First-principles data

Q: What does r2SCAN+rVV10 give for Fr2KSbI6 (space group #225)?
A: The number of electrons in occupied 3p states per K atom is 6.0, the occupied K 3p band centre relative to the VBM is -13.05 eV, the number of electrons in occupied 5s states per Sb atom is 2.0, the occupied Sb 5s band centre relative to the VBM is -7.81 eV, the number of electrons in occupied 5p states per Sb atom is 2.4 and the number of electrons in occupied 5p states per I atom is 5.5.

Q: What does r²SCAN give for Sc4Mn2Ga3C3 (scandium manganese gallium carbide) (space group #15)?
A: The magnetic moment per atom is 0.00 Bohr magnetons per atom.